Computed values

We ran r2SCAN+rVV10 on a Pca2_1 Hf0.5Zr0.5O2 (011) slab in vacuum (8 cation layers) (polar axis: c, ordering: alternate Hf/Zr planes, surface substitution: O → NH, count on each face: 3 per 37 Å² cell) (remark: not checked against measurements; it may have no barrier to the lower form; only metastable) and found that its mean metal–NH distance for NH bonded to 3 metal atoms at the negative polar face is 2.25 Å, its average QTAIM charge of NH with 3 cation neighbors at the surface with negative polarization charge is -1.21 e, its mean metal–NH2 distance for NH2 bonded to 2 metal atoms at the negative polar face is 2.36 Å, its average QTAIM charge of NH2 with 2 cation neighbors at the surface with negative polarization charge is -0.66 e, its average bond length d_avg of O coordinated to 3 metal atoms at the surface with negative polarization charge is 2.15 Å and its avg. O Bader charge (bound to 3 cations, negative polar face) is -1.32 e.